ScCu$_4$ (I4/m) by r2SCAN meta-GGA => energy of formation -0.17 eV per atom
YSc$_2$N$_3$ (P-3m1) by r2SCAN meta-GGA => electron density of states mass 0.70 m_e, effective density of conduction states at 300 K 1.5e+19 per cm³, distance to the next conduction band 3.04 eV, hole mass 0.49 m_e, hole density of states mass 0.61 m_e, effective density of valence states at 300 K 1.2e+19 per cm³
Co$_2$Fe$_3$Ti(PO$_4$)$_6$ (R3) by r2SCAN+U => mean Bader charge (Co) 1.66 e, mean Bader charge (Fe) 2.06 e, mean Bader charge (Ti) 2.48 e, mean Bader charge (P) 3.90 e, mean Bader charge (O) -1.47 e
Rb2MgGaSb2 (Ibam) by r2SCAN+rVV10 => plasma frequency 2.33 eV, rms Fermi velocity 7.52 ×10⁵ m/s, resistivity times mean free path 68.6 ×10⁻¹⁶ Ω m², lowest plasma frequency 0.08 eV, highest plasma frequency 3.22 eV, resistivity times mean free path along best axis 35.9 ×10⁻¹⁶ Ω m²
Ta$_5$Ru$_6$Ge (Immm) by r2SCAN meta-GGA (remark: metallic, and in good metals electrons carry most of the heat) => bulk over shear modulus 2.81, longitudinal sound speed 5.25 km/s, transverse sound speed 2.58 km/s, mean sound speed 2.90 km/s, Debye temperature 347 K, minimum lattice thermal conductivity 0.94 W/(m K)
YZr (Cmcm) by r2SCAN meta-GGA => elastic constant (C44) 33.7 GPa, elastic constant (C55) 37.1 GPa, elastic constant (C66) 25.8 GPa
TaNbRhIr (I-4m2) by r2SCAN meta-GGA => mean Bader basin volume (Ta) 13.4 Å³, mean Bader basin volume (Nb) 12.9 Å³, mean Bader basin volume (Rh) 16.8 Å³, mean Bader basin volume (Ir) 19.8 Å³
Ca4HfN4 (P-1) by r2SCAN meta-GGA => mean Bader basin volume (Ca) 13.6 Å³, mean Bader basin volume (Hf) 13.6 Å³, mean Bader basin volume (N) 20.7 Å³
BaPb2Sb2 (R-3m), 121Sb Mössbauer spectrum by r2SCAN+rVV10 => isomer shift against InSb (Sb) 0.09 mm/s, quadrupole coupling (Sb) 4.41 mm/s, field gradient Vzz (Sb) -10.1 ×10²¹ V/m², field gradient's asymmetry (Sb) 0.00
Sc$_4$HfAl$_5$ (P4/mmm) by r2SCAN meta-GGA => states at Fermi level with spin-orbit coupling 0.59 per eV per atom, cohesive energy with spin-orbit coupling 4.46 eV/atom
In$_2$O(PO$_4$) (P-1) by r2SCAN meta-GGA => bulk modulus 98 GPa
Ti$_3$MoZn (Cmcm) by r2SCAN meta-GGA => mean Bader charge (Ti) 0.83 e, mean Bader charge (Mo) -1.42 e, mean Bader charge (Zn) -0.98 e
PtAu$_2$Zn (P4/mmm) by r2SCAN meta-GGA => field gradient Vzz (Zn) 2.28 ×10²¹ V/m², field gradient's asymmetry (Zn) 0.00, quadrupole coupling size (Zn) 6.72 MHz, highest NQR line (Zn) 2.02 MHz
Rh3Se8 (R-3) by r2SCAN meta-GGA => mean Bader basin volume (Rh) 15.8 Å³, mean Bader basin volume (Se) 21.4 Å³
KC6OF5·2H2O (C2/c) by r2SCAN+rVV10 => field gradient Vzz (K) -1.77 ×10²¹ V/m², field gradient's asymmetry (K) 0.77, quadrupole coupling size (K) 2.58 MHz, highest NQR line (K) 1.41 MHz
MgHfZn2 (P4/mmm) by r2SCAN meta-GGA => interband ε2 (0.5 eV) 55, interband ε2 (0.75 eV) 48, interband ε2 (1 eV) 39, interband ε2 (1.25 eV) 23, interband ε2 (1.5 eV) 14, interband ε2 (2 eV) 15